1. unsaturated bond on a Ge atom bonded to three other Ge atoms, close to the interface of GeO$_2$ on Ge(001), 1.5 Å into the Ge from interface 2, total charge -1, reaction: Ge-H + H in a bond of the channel → bare Ge + H2: HISS (remark: one path at one site in one model; the bonds that change differ from those named; may include a change elsewhere in the stack; not checked against measurements) energy of the initial state relative to the neutral dangling bond alone, H2 in the gas and an electron at the conduction edge of Ge -0.39 eV, energy of the transition state relative to the neutral dangling bond alone, H2 in the gas and an electron at the conduction edge of Ge 1.29 eV